Simulation summary

amorphous SiO$_2$ with 4.1 OH groups/nm², Cl atom (in Cl5Si2; bonded to Si; one of 5 alike) of the adsorbed product of the step O-H* + Si2Cl6 → O-Si(SiCl3)Cl2* + HCl (SiCl3 = trichlorosilyl), surface concentration Γ = 0.69 nm⁻²
functional: r2SCAN on r2SCAN+rVV10 geometries
remark: one small patch, and a learned potential made the glass; the surface is metastable, as it has a lower form; the product may have lower forms
Cl Bader charge (ground state): -0.71 e
Bader charge on core-ionised Cl, counting the hole's positive charge: 0.03 e
ΔN$_{Bader}$ of the adsorbate (core-hole state minus ground state, overestimates charge transfer): 0.06
range (max − min) of Cl 2p3/2 shifts over like atoms in the initial-state approximation: 0.36 eV

amorphous Al$_2$O$_3$ with 7.2 OH groups/nm², Cl atom (bonded to W; one of 4 alike) of intact adsorbed WOCl4, surface concentration Γ = 0.90 nm⁻²
functional: r2SCAN on r2SCAN+rVV10 geometries
remark: one small patch, and a learned potential made the glass; the surface is metastable, as it has a lower form; a bond of the surface opens
Cl Bader charge (ground state): -0.51 e
Bader charge on core-ionised Cl, counting the hole's positive charge: 0.09 e
ΔN$_{Bader}$ of the adsorbate (core-hole state minus ground state, overestimates charge transfer): 0.10